DFT results

According to r²SCAN, V_B^{0} in LaRu2Al2B (space group P4/mmm, #123) (24-atom supercell) has a mean outward shift of the defect site's first shell of neighbours of 0.087 Å and a largest shift of a host atom of 0.128 Å.

According to GGA-PBE, V_Ni^{0} in NiSbTe4 (space group P2/m, #10) (24-atom supercell) has a mean outward shift of the defect site's first shell of neighbours of 0.207 Å and a largest shift of a host atom of 0.464 Å.